First-principles data

ordered Ta$_2$Se$_{0.25}$S$_{0.75}$ (I4mm), at 12 GPa
functional: r2SCAN+D3(BJ)
remark: doubtful
193 nm refractive index: 2.339